DFT results

| formula | symmetry | case | expt. | method | remark | result |
|---|---|---|---|---|---|---|
| BiInY$_{6}$O$_{2}$ | Fm-3m, no. 225 | - | - | BEEF-vdW | - | average DOS within approximately ±0.4 eV of the Fermi level 0.891 states/eV per atom |
| Al$_{3}$P$_{2}$As | C222, no. 21 | P = 4.5 GPa | - | DFT-PBEsol | - | atomic volume 20.2 Å^3/atom |
| Al$_{4}$N$_{3}$P | Cm, no. 8 | - | - | DD-RSH-CAM | - | calculated band gap 1.49 eV |
| BiCu$_{2}$KCl$_{6}$ | R-3, no. 148 | - | - | DFT-PBEsol | - | formation energy from the elements -0.99 eV atom⁻¹ |
| SnSi7 | Cm | -0.8% biaxial strain in the (001) plane | - | DFT-HSE06 | without LO-TO splitting | highest-frequency Γ mode without LO–TO splitting 523 cm^-1 |
| Ca2TiO4 | I4/mmm | - | - | DFT-r2SCAN | - | calculated smallest direct gap 2.676 eV |
| RhMnHf$_{2}$ | P4/mmm, no. 123 | - | - | PET-OMAD-S (machine-learned potential) | without LO-TO splitting | highest-frequency Γ mode without LO–TO splitting 240 cm^-1 |
| zinc-blende silicon carbide | - | - | band gap = 2.4 eV (3C, zincblende, 298 K) | B3LYP | - | calculated band gap 2.99 eV |
| GaAlNAs | R3m | +2.4% shear strain between [0001] and [11-20] | - | DFT-PBEsol | - | average nearest-neighbor distance 2.082 Å; min. Ga–1NN distance 1.973 Å; longest Ga–X distance (X = first-shell neighbor) 1.973 Å |
| AgBa$_{4}$ | Pm-3m, no. 221 | - | - | DFT-PBEsol | - | average DOS within approximately ±0.2 eV of the Fermi level 1.109 states/eV per atom; G$_{H}$ 7.31 GPa; Hill-averaged Young's modulus 18.63 GPa; elastic modulus C$_{11}$ 26.03 GPa; elastic modulus C$_{12}$ 7.67 GPa; elastic modulus C$_{44}$ 6.27 GPa |
| SnZrBa$_{2}$O$_{6}$ | R-3, no. 148 | - | - | DFT-PBEsol | - | density 6.753 g cm⁻³; average nearest-neighbor distance 2.237 Å; lattice parameter a 5.866 Å; cell parameter along the c axis 14.37 Å; mean interatomic distance between tin and its 6 nearest neighbouring atoms 2.068 Å; mean interatomic distance between zirconium and its 6 nearest neighbouring atoms 2.080 Å |
| GaSbTeO$_{6}$ | P312, no. 149 | - | - | DFT-PBEsol | - | bulk elastic modulus 58 GPa |
| InAlSb$_{2}$ | P-4m2, no. 115 | - | - | LAK | - | atomic volume 33.9 Å^3/atom |
| Sr2BaPbTe4 | P2/m | - | - | r2SCAN+rVV10 | - | calculated band gap 2.29 eV |
| Ti$_{2}$PbO$_{5}$ | Pmmn, no. 59 | P = 1.5 GPa | - | DFT-HSE06 | - | calculated band gap 3.52 eV |
| Na$_{2}$K$_{3}$RbAs$_{2}$ | P3m1, no. 156 | -3% [11-20] uniaxial strain, lateral dimensions fixed | - | N12-SX | - | calculated smallest direct gap 0.698 eV; ΔE vs. the undeformed cell 4.035 meV per atom; uniaxial tensile stress (negative in compression) -1.253 GPa |
| InAlPBi | Pmc2$_{1}$, no. 26 | - | - | PET-OMat-S (machine-learned potential) | without LO-TO splitting | highest-frequency Γ mode without LO–TO splitting 360 cm^-1 |
| Cu$_{2}$AgRh | Fm-3m, no. 225 | - | - | DFT-r2SCAN | - | density 10.43 g cm⁻³; average nearest-neighbor distance 2.595 Å; lattice parameter a 5.993 Å; mean Rh-site bond distance (CN = 12) 2.729 Å |
| triniobium tin | Pm-3n, no. 223 | with the lattice vectors of Mo$_{3}$Sn | - | r2SCAN-L | - | average DOS within approximately ±0.2 eV of the Fermi level 1.346 states/eV per atom |
| GaHgI$_{4}$ | P-1, no. 2 | - | - | rVV10 | doubtful | conduction-band effective mass 1.22 m0 |
| Ca$_{4}$N$_{2}$HI | R-3m, no. 166 | - | - | DFT (LDA) | - | elastic modulus C$_{13}$ 28.30 GPa; elastic modulus C$_{33}$ 93.04 GPa; elastic modulus C$_{44}$ 33.05 GPa; Hill-averaged Poisson ratio 0.230; longitudinal acoustic velocity (polycrystalline average) 5.660 km/s; polycrystalline transverse sound velocity 3.353 km/s |
| CdSnGeZnO4 | Pm | +3% shear strain between [010] and [001] | - | DFT-HSE06 | - | calculated smallest direct gap 2.117 eV; ΔE vs. the undeformed cell 0.713 meV per atom; tangential stress 0.517 GPa |
| CaNi4O8 | R-3m | +1% biaxial strain in the (0001) plane | - | DFT-r2SCAN | - | atomic volume 12.0 Å^3/atom |
| Zn$_{3}$Sn$_{2}$SSe$_{4}$ | R3m, no. 160 | - | - | DFT-PBEsol | - | atomic volume 20.8 Å^3/atom |
| CsLi$_{2}$Cl$_{3}$ | Immm, no. 71 | - | - | DFT-HSE06 | without LO-TO splitting | highest-frequency Γ mode without LO–TO splitting 346 cm^-1 |
| Al$_{3}$IrRh$_{2}$ | P4/mmm, no. 123 | - | - | PET-OMAD-S (machine-learned potential) | - | G$_{H}$ 104.5 GPa; Hill-averaged Young's modulus 267.5 GPa; elastic modulus C$_{11}$ 319.2 GPa; elastic modulus C$_{12}$ 144.0 GPa; elastic modulus C$_{13}$ 145.1 GPa; elastic modulus C$_{33}$ 313.1 GPa |
| TaTi$_{2}$Sb | P4/mmm, no. 123 | - | - | DFT-PBEsol | - | formation energy from the elements -0.37 eV atom⁻¹ |
| CuAu$_{3}$Cl$_{4}$ | I-42m, no. 121 | - | - | PET-OMat-S (machine-learned potential) | - | formation energy from the elements -0.13 eV atom⁻¹ |
| strontium metatantalate | P4/mmm, no. 123 | - | SrTa2O6 (phase not stated): band gap = 4.4 eV (powder) | DFT-HSE06 | - | calculated band gap 3.65 eV |
| Ba$_{2}$SrBr$_{5}$Cl | Cm, no. 8 | - | - | DFT-r2SCAN | doubtful | conduction-band effective mass 0.36 m0 |
| ZrScN | P-6m2, no. 187 | +1.5% biaxial strain parallel to (11-20), zero out-of-plane strain | - | DFT-HSE06 | - | calculated band gap 0.00 eV |
| Zr4TiZn | P4/mmm | - | - | r2SCAN+SOC | - | average DOS within approximately ±0.2 eV of the Fermi level 1.225 states/eV per atom |